Simulation summary

According to r2SCAN+rVV10, a neutral vacant In site (Va_In) in In2GaAl3As6 (C2/m) (36 atoms/cell) has a density of states within about 0.4 eV of the Fermi level of 0.343 states/eV per atom. According to MS2, NaAgSc2Se4 (P4/mmm) has a density of states within about 0.4 eV of the Fermi level of 0.222 states/eV per atom. At the DFT-PBE level, Ta substituting for Ti (site 2 of 3) in Ti4GeSi7 (C2) (1 in 8) shows a density of states within about 0.4 eV of the Fermi level of 0.323 states/eV per atom. According to DFT-r2SCAN, ThRu3B2 (P6/mmm) has a density of states within about 0.4 eV of the Fermi level of 0.633 states/eV per atom, a shear modulus (Hill average) of 109.8 GPa, a Young's modulus (Hill average) of 286.0 GPa, an elastic constant C11 of 421.0 GPa, an elastic constant C12 of 178.8 GPa and an elastic constant C13 of 144.5 GPa.